Simulation summary

r2SCAN+DMFT at 600 K with a fixed double counting, paramagnetic gives Mo3Fe in Pm-3n (double counting: fixed, bands: r2scan, kelvin: 600) a band gap of the paramagnetic state from DMFT of 0.0 eV, a largest persistent on-site moment along one axis in the paramagnetic DMFT solution of 1.07 μB and a largest instantaneous local magnetic moment along one axis from DMFT of 2.07 μB.

optB86b-vdW predicts that SnSb4Se4 in P-3m1 has a magnetic moment of 0.0 μB/atom.

DFT (r2SCAN) gives the (112) surface plane of Fe3Si4B in I4/mcm a surface energy per unit area of 1.2 J/m^2.

r2SCAN+rVV10 predicts that YCuNiS4 in P2_1/m has an enthalpy of formation of -1.1 eV atom⁻¹.

DFT (r2SCAN) predicts that BiOF in I41md has a theoretical minimum direct band gap of 2.92 eV. Measurements on BiOF (P4/nmm) find a band gap of 3.4 eV.

DFT (r2SCAN) gives Re4Ir5B in P-6m2 a volumetric mass density of 21.02 g/cc, a decomposition energy (negative if stable) of 107 meV atom⁻¹, an energy of cohesion of 7.32 eV atom⁻¹ and a density of states at the Fermi level of 0.55 per eV per atom.

DFT (r2SCAN) gives LaAl4Si3 in P-1 a volumetric mass density of 3.28 g/cc, an energy of cohesion of 4.24 eV atom⁻¹ and a density of states at the Fermi level of 0.226 per eV per atom.

DFT (r2SCAN) predicts that CsCe(CN2)2 in C2/c has a B0 of 43 GPa.

DFT (r2SCAN) gives KAu in Fm-3m a magnetic moment of 0.0 μB/atom.

DFT (r2SCAN) predicts that RbLiC2 in P4/nmm has a cell volume per atom of 18 A^3/atom.

DFT (r2SCAN) predicts that BaBiCuF7 in P4/nmm has a maximum local magnetic moment of 0.76 μB, a saturation magnetization of 0.00 T and a ferromagnetic stabilization energy relative to the lowest competing magnetic order of -1 meV per magnetic atom.

HSE06+D3 gives NdTiTe3 in C2/m (remark: 4f moments left out; the magnetic order is undecided) a magnetic moment of 0.0 μB/atom.

DFT (r2SCAN) predicts that CaPtW3O12 in R-3 has a G of 16 GPa and a Young's modulus (Y) of 37 GPa.

DFT (r2SCAN) predicts that the (210) surface plane of RbAgF3 in Pm-3m has a workfunction of 5.3 eV.

DFT (r2SCAN) gives LiMg2Fe3Te6 in P-31m a volumetric mass density of 5.71 g/cc, a decomposition energy (negative if stable) of 159 meV atom⁻¹, an energy of cohesion of 3.13 eV atom⁻¹ and a density of states at the Fermi level of 0.50 per eV per atom.

DFT (r2SCAN) gives SrLa3SbSe4 in P2/m a volumetric mass density of 5.03 g/cc, a decomposition energy (negative if stable) of 74 meV atom⁻¹ and an energy of cohesion of 5.02 eV atom⁻¹.

r2SCAN+U+rVV10 gives Fe2O2(OH)2·H2O in P2_1 a B0 of 100 GPa.

r2SCAN+U gives Fe3AsO6 in R3 an energy gain of the lowest magnetic state found (collinear or noncollinear) over the trial's own order of 21.7 meV per magnetic atom, an energy gain of noncollinear order at fixed geometry of 23.7 meV per magnetic atom, an angle between the closest noncollinear magnetic moments of 120 °, an energy gain of noncollinear order over the lowest collinear state of 20.1 meV per magnetic atom, an energy lowering from the most stable planar or collinear to a non-coplanar spin structure of 0.0 meV per magnetic atom and a ΔE = E(FM) − E(lowest order, noncollinear included) of 212 meV per magnetic atom.

DFT (r2SCAN) gives W3Ru3Cd in Cm a magnetic moment of 0.0 μB/atom.

r2SCAN+U gives Li2FeO3 in Cmc21 a B0 of 74 GPa.

r2SCAN+rVV10 predicts that Sn3O5Te in P2_1 has a cell volume per atom of 16 A^3/atom.

DFT (r2SCAN) gives MoCrP2 in P-6m2 a cell volume per atom of 14 A^3/atom.

DFT (r2SCAN) gives Ga2TaO5 in P-1 a volumetric mass density of 7.11 g/cc and a decomposition energy (negative if stable) of 34 meV atom⁻¹.

r2SCAN+U predicts that NiFe2O4 in Pma2 has a cell volume per atom of 10 A^3/atom.

hybrid DFT (HSE06) gives Cs2UO4 in I4/mmm a HSE06 Young's modulus of 54 GPa, a G of 22 GPa, a B of 36 GPa, a G_min of 9.3 GPa and a minimum thermal conductivity κ_min of 0.5 W m-1 K-1.

r2SCAN+U gives LiCo2F6 in C2 a theoretical minimum direct band gap of 0.94 eV.

DFT (r2SCAN) gives the (001) surface plane of Cr4TcMn5H10 in P4/m a surface energy per unit area of 1.2 J/m^2.

r2SCAN+DMFT at 600 K with a fixed double counting, paramagnetic predicts that Co2(CN2)N in P-4m2 (double counting: fixed, bands: r2scan, kelvin: 600) has a band gap of the paramagnetic state from DMFT of 0.0 eV, a largest persistent on-site moment along one axis in the paramagnetic DMFT solution of 0.88 μB and a largest instantaneous local magnetic moment along one axis from DMFT of 1.75 μB.

r2SCAN+rVV10 gives CaY2Te4 in P2/m a mass of tellurium liberated in step 1 relative to initial sample mass of 6.1 %.

DFT (r2SCAN) gives Ca3SiSe5 in Pmn2_1 a theoretical minimum direct band gap of 1.59 eV.

r2SCAN+rVV10 gives ScIrS3 in P2_1/m an enthalpy of formation of -1.3 eV atom⁻¹.

r2SCAN+U, by a search for non-collinear orders predicts that Pb2Cu2O7 in Fd-3m has a net magnetisation with non-collinear spins allowed of 0.00 μB per formula unit.